Computed values

compound; symmetry; functional; splitting of the top two valence bands [eV]
Na5GaGe2; P2_1/m, monoclinic; r2SCAN; 0.00
FrCl; Fm-3m; r2SCAN+rVV10; 0.00
Na2TbScSe4; P2/m, monoclinic; r2SCAN; 0.00
Ba2LaNbO6; P21/c; r2SCAN; 0.00
SrB4S7; Pmn2_1, orthorhombic; r2SCAN; 0.00
Sr2HgF6; Immm, orthorhombic; r2SCAN; 0.08
AgGaGe2O6; C2/c, monoclinic; r2SCAN; 0.07
cubic cesium lithium molybdate; -; r2SCAN; 0.00
LiAg2CuCl4; Pmn2_1, orthorhombic; r2SCAN; 0.00
Rb2AuGaH6; Cm; r2SCAN; 0.38
Ag3(PF6)Br2; C2/m, monoclinic; r2SCAN; 0.31
K5AuO2Te; P4/mmm, tetragonal; r2SCAN+rVV10; 0.00